formula  symmetry  system  method  remark  surface energy γ [J m-2]
Lu2Ru(211) surface  I4/mcm, no. 140  -  DFT-PBE  -  1.1
aluminium tantalate(100) surface  I41md, no. 109  -  r2SCAN+rVV10  -  1.3
delafossite AgAlO2  R-3m  (01-12) surface  r2SCAN+rVV10  -  1.2
La2Ru(110) surface  Pnnm, no. 58  -  DFT-PBE  -  0.7
Pt5SbP(001) surface  P4/mmm, no. 123  differently terminated  DFT-r2SCAN  -  0.6
Th3CN2(011) surface  Immm, no. 71  -  DFT-PBE  -  1.3
KRaAs  F-43m  (331) surface  r2SCAN+rVV10  may be polar  0.5
Ca3Ag2Si4  P-62m  (11-21) surface  DFT-r2SCAN  -  0.9
half-Heusler YNiSb(100) surface  -  alternative termination, non-spin-polarized  r2SCAN+rVV10  may be polar  1.5
B2 YMg(310) surface  Pm-3m, no. 221  -  DFT-r2SCAN  -  1.1
KRh2P2(001) surface  I4/mmm, no. 139  -  DFT-PBE  -  0.3
MgScAlO4(10-17) surface  R3m, no. 160  -  DFT-r2SCAN  -  1.8
ScBeAlC2  P3m1  (01-12) surface  DFT-r2SCAN  -  2.0
Pd3US4(211) surface  Pm-3n, no. 223  -  r2SCAN+rVV10  -  1.0
CaScRh2  Fm-3m  (110) surface  DFT-r2SCAN  -  1.3
KPt2  P6/mmm  (10-11) surface  DFT-PBE  -  0.6
AuMo6S8(11-20) surface  R-3, no. 148  -  DFT-r2SCAN  -  0.6
Tl2Cd2O3(001) surface  C2/m, no. 12  -  r2SCAN+rVV10  -  0.3
NaIn2Cl3(010) surface  Cmmm, no. 65  -  r2SCAN+rVV10  -  0.2
Ba3PtO  Pnma  (100) surface  r2SCAN+rVV10  -  0.5
Ti2Fe3OsSi2(0001) surface  R3m, no. 160  treated as non-magnetic  DFT-r2SCAN  may be polar  3.4
Th5Sn3  I4/mcm  (110) surface  DFT-PBE  -  1.1
TbCo2Si2(103) surface  I4/mmm, no. 139  treated as non-magnetic  DFT-r2SCAN  -  1.9
CeRh3(111) surface  Pm-3m, no. 221  -  DFT-PBE  -  1.6